HSE06 run on alpha-TeO2 in P41212, interstitial Ar (remark: this charge state isn't settled) finished: distance from the Ar atom to its nearest neighbour, O (charge 0) = 2.58 Å